Calculated properties

wolframite-type gallium niobate(001), 9.9 Å thick; HISS+SOC; electron affinity 3.65 eV
Al5Se8 (space group F-43m); PET-OMat-S (machine-learned potential); volume 22.4 Å³/atom
S6Y5 (space group C2/m); DFT-r2SCAN; density 4.212 g/cm³; mean distance to the nearest neighbour 2.743 Å; lattice constant a 6.761 Å; lattice constant b 11.70 Å; lattice constant c 6.737 Å; β of the conventional cell 109.5 °
S6Se2Sn3Ti (space group P-3m1), neutral V_S center (site 3 of 3), periodic cell with 36 atoms; rVV10 (remark: doubtful: the moment doesn't fit the electron count, so bands are partly filled on this k-mesh); net spin moment of the cell 1.678 μB; largest spin moment on one atom 0.477 μB